Q: What does WC give for MgZnPb$_{4}$Sn$_{4}$Te$_{10}$ [Pm] (remark: doubtful: it includes the strain energy of another functional's geometry)?
A: The mixing enthalpy with respect to R3m MgPb$_{2}$Sn$_{2}$Te$_{5}$ and R3m ZnPb$_{2}$Sn$_{2}$Te$_{5}$ is 11.19 meV/atom.